First-principles data

aniline adsorbed on hydroxylated α-Al2O3(0001), with 5.1 terminal OH and 5.1 bridging OH per nm², coverage 0.73 per nm², intact | r2SCAN+rVV10 (remark: at best metastable, as a reacted form is lower in r2SCAN+rVV10; a bond of the surface opens) | shortest bond from adsorbate N to surface Al: 2.03 Å | shortest hydrogen bond (N-H···O, from the adsorbate's H to the acceptor): 2.19 Å | largest change in C-N bond length on adsorption: 0.064 Å | largest change in N-H bond length on adsorption: 0.020 Å
Ta(NtBu)(NEt2)3 adsorbed on bare Al(111), coverage 0.69 per nm², intact | rev-vdW-DF2 (remark: partly dissociated, with a bond stretched by over 18%) | shortest bond from adsorbate N to surface Al: 1.98 Å